When RuCoNi2Si8 (P2/m) is calculated with PBE (remark: doubtful: it includes the strain energy of another functional's geometry), the enthalpy of formation is -0.4 eV/atom.
We ran PBEsol on rhombohedral ordered Sn0.5Ge0.5InO3 (R3) and found that its enthalpy of formation is -1.5 eV/atom.